SCAN+rVV10 run on Ta3W (R-3m), neutral Ta-on-W antisite, 32-atom cell finished: DOS within ~0.4 eV of E_F = 1.060 states/eV per atom